Calculated properties

| Formula | Space group | System | Functional | Remark | Result |
|---|---|---|---|---|---|
| hexagonal lanthanum(III) oxide | #164 | C incorporated on the La sublattice, charge +1, at a 4-fold site of O, 4-fold site of O and a 4-fold site of O, C1 symmetry, local vibrational mode: the 3rd highest of 6, mostly of atoms other than the defect's C | r²SCAN | its lab check passed, but had no case like this; the structure may be metastable in r2SCAN | harmonic wavenumber 1031 cm-1 |
| 4H-silicon carbide | - | Mg incorporated on the Si sublattice complexed with N incorporated on the C sublattice, 4H polytype, charge 0, spin 1/2, on the hexagonal site of C and the quasi-cubic site of Si, about C1 symmetry, nucleus: Si with 4 C at 1.85 to 1.88 Å, 1.85 Å from the atom with the most spin, mean of 2 alike | r²SCAN on HSE06 geometries | - | net spin on the atom (in its Voronoi cell) 0.003 electrons |
| substitutional H on an O site in a-In2O3 (150-atom supercells) | - | site-averaged, Fermi level at the conduction band minimum (n-type limit), ½O2 and ½H2 references | r²SCAN | a learned potential made the glass; not checked against measurements; some of its traps are shallow in r2SCAN, and may ionise in a larger cell | formation energy (charge -1) 5.41 eV |
| cubic BN (F-43m) containing 1.3×10²¹ cm⁻³ substitutional Ge on N sites (1.56% site fraction) | - | neutral dopants in a periodic supercell, lattice constants fixed at the undoped r2SCAN values, 3m site symmetry, without SOC | r²SCAN | not checked against measurements; another form is close in energy, and other methods may prefer it | calculated mean energy of the lowest minority-spin Ge p level in the gap (above the valence band edge) 1.81 eV; calculated bottom of the lowest minority-spin Ge p level in the gap (above the valence band edge) 1.64 eV; calculated top of the lowest minority-spin Ge p level in the gap (above the valence band edge) 2.05 eV; filling of the lowest minority-spin Ge p level in the gap 100 %; share on Ge of the lowest minority-spin Ge p level in the gap 35 % |
| Ir(MeCp)(chd) adsorbed on Ir(211) precovered with 7.7 NH per nm² | - | 1.82 nm² cell, chd: 1,3-cyclohexadiene | rev-vdW-DF2 | an adsorbate's ring lies on the surface, and has nearly left its metal | net Bader charge on the adsorbate 0.00 e; work function change on adsorption -0.14 eV; highest harmonic wavenumber of the adsorbate 3109 cm-1 |
| α-cristobalite SiO2(101) slab bearing 4.9 single silanols (≡Si-OH) per square nanometer of surface | - | band of the O-H stretch of hydrogen-bonded OH bonded to Si (one mode per cell) at the reacting site after the step O-HfBr3* + NH3 → O-HfBr2(NH2)* + HBr (earlier: HfBr4 binds at O-H and loses Br as HBr), cell covering 1.6 square nanometres | r²SCAN+rVV10 | the product may have lower forms | mean length of the stretching bonds 0.994 Å; Cartesian force constant between the bond's two atoms (along the bond) 34.5 eV/Å²; hydrogen-bond length from H to N 1.82 Å |
| zinc-blende GaP | F-43m | N on P's site next to O on P's site, charge 0, Cs symmetry, local vibrational mode: the 2nd highest of 5 | r²SCAN | - | harmonic wavenumber 485 cm-1; harmonic wavenumber (64-site cell, one k-point) 482 cm-1; harmonic wavenumber (¹⁵N in place of ¹⁴N at the defect's N) 470 cm-1 |
| Ar impurity at the (10-12) symmetric tilt boundary with [1-210] tilt axis in hexagonal close-packed Ru | - | 0.69 nm² per solute atom | PBEsol | only its sign in r2SCAN was checked against measurements | Rice-Wang change in the work of separation per solute atom (negative if embrittling) (solute at its most stable site on either fracture surface) -7.40 eV |
| gaseous MoCl(CO)2 | - | name: dicarbonylchloromolybdenum | binary-encounter-Bethe (BEB) theory on G0W0 levels//ωB97X-D3(BJ) | not checked against measurements; a ground state's spin is unsure | peak total electron-impact ionization cross section 15.1 Å²; electron energy at the peak of the ionization cross section 77 eV |
| monoclinic hafnium dioxide | #14 | C incorporated on the O sublattice complexed with Ta incorporated on the Hf sublattice, charge 0, spin 1/2, on the O site with 4 Hf at a mean 2.20 Å, about C1 symmetry, nucleus: Hf with 6 O at 2.03 to 2.29 Å and 1 C at 2.25 Å, 2.25 Å from the atom with the most spin | HSE06 | hardly checked against measurements for such a metal; this charge is never the stable one; the isotropic part lacks core polarization | principal ¹⁷⁷Hf hyperfine value (smallest in size) 27.3 MHz; principal ¹⁷⁷Hf hyperfine value (middle in size) 29.3 MHz; principal ¹⁷⁷Hf hyperfine value (largest in size) 43.0 MHz |
| gas-phase protolysis Ru(CH3)Cp(CO)2 + HI → Ru(CH3)I(CO)2 + CpH | - | - | ωB97X-D3(BJ) | - | reaction entropy at 298 K and 1 bar 53.1 J/(mol K); zero-point contribution to the reaction enthalpy 7.6 kJ/mol |
| the fcc Cu(111) / 28.6 O atoms per nm² / fcc Cu(111) junction | - | listed from the bottom up, close-packed rows parallel, the two leads twinned | r²SCAN + Landauer transport | this method missed its lab check on sharp joins of pure metals; an idealized interface; a lower structure may exist | specific resistance 71.8 fΩ m²; mean electron reflection probability 98.8 %; Landauer conductance per area 0.01375 ×10¹⁵ S/m² |